Task: estimate the PBEsol result for Mn diffusion along the coincidence interface of Cu(111) with Ti(0001) (near-coincidence match 4:3, rotated through 30°, Ti layer strained in plane by -0.6% and -0.6%) (remark: the same calculation in r2SCAN missed its lab check; an idealized interface).
Answer: migration energy of the substitutional manganese–copper vacancy complex along [$\bar{1}$01] 1.03 eV and migration energy of the substitutional manganese–copper vacancy complex along [1$\bar{2}$1] 1.03 eV